barium indium plutonium oxide Ba2InPuO6 (P-1, no. 2) / HSE06 / computed band gap 2.7 eV